According to r2SCAN+D4, C2HCl5 in Pnma has a mean electron effective mass of 1.78 electron masses.

According to r2SCAN, Ga5Sb3Se3 in Pmm2 has a hole mass (harmonic mean over directions) of 0.205 m_e.

At the r2SCAN+SOC level, RbCeS2 in R-3m ([11-20]–[0001] shear strain: +2.25%) shows a net magnetic moment of 0.2 μB per atom.

According to GFN1-xTB (tight binding), WZrS4 in Cmm2 (remark: doubtful: it relaxed to a cell whose proportions differ from the given one's by over 8%) has a calculated smallest direct gap of 0.258 eV.

According to SevenNet-0 (machine-learned potential), beta-Al2TiO5 in Cmcm (+1.2% biaxial strain in the (001) plane) has a volume of 11 Å³ per atom.

At the r2SCAN+rVV10 level, VSeTe in P3m1 shows a density of 6.108 g/cm³, a mean distance to the nearest neighbour of 2.567 Å, a lattice constant a of 3.554 Å, a lattice constant c of 6.401 Å and a mean distance from the V site to its 6 nearest neighbours of 2.610 Å.

At the r2SCANh level, wurtz-kesterite Ag2ZnSiS4 shows a calculated smallest direct gap of 3.035 eV. Experimentally, it has a band gap of 3.28 eV (monoclinic, direct).

At the PBEsol level, Ge3Sn4 in P-3m1 shows a density of states within about 0.2 eV of the Fermi level of 0.514 states/eV per atom.